{"compound": "Bi2In4S9", "space_group": "P21/m", "system": "(001) surface", "method": "r2SCAN+rVV10", "surface energy [J/m²]": 0.58}
{"compound": "vanadium(IV) oxide(M1)", "method": "r2SCAN meta-GGA", "density [g/cm³]": 4.72, "energy above competing phases [meV/atom]": 15, "cohesive energy [eV/atom]": 6.07, "states at Fermi level [per eV per atom]": 0.42, "experimental value": "density = 4.65 g/cm³, cohesive energy = 5.9241 eV per atom (monoclinic, 0 K)"}
{"compound": "Mg₁₆TcSb₇N₂₄", "space_group": "Pm", "method": "r2SCANh", "volume [Å³ per atom]": 13.3}
{"compound": "Hf₂Pt₂AlSb", "space_group": "I-42d", "system": "neutral missing platinum atom", "method": "r2SCAN meta-GGA", "change of the net moment by a vacancy [μB]": 0.00}
{"compound": "strontium nickelate", "space_group": "P-3c1", "method": "r2SCAN+U", "density [g/cm³]": 5.38, "energy above competing phases [meV/atom]": -45}
{"compound": "KIr₆GeAs₃", "space_group": "P-6m2", "method": "r2SCAN meta-GGA", "density [g/cm³]": 14.14, "cohesive energy [eV/atom]": 5.29, "states at Fermi level [per eV per atom]": 0.38}
{"compound": "Pr5InAs4", "space_group": "Cmcm", "system": "(010) surface", "method": "RPBE", "adsorption energy of H by RPBE [eV]": -0.28}
{"compound": "L12 Mn3Sb", "space_group": "Pm-3m", "system": "(111) surface", "method": "r2SCAN meta-GGA", "adsorption energy of whole H2O in r2SCAN [eV]": -0.37}